DFT (PBE) gives ordered BaZn0.25Cd0.75OSe in Pm a mean distance from Zn to its nearest neighbour of 2.064 Å and a mean distance from Cd to its nearest neighbour of 2.171 Å.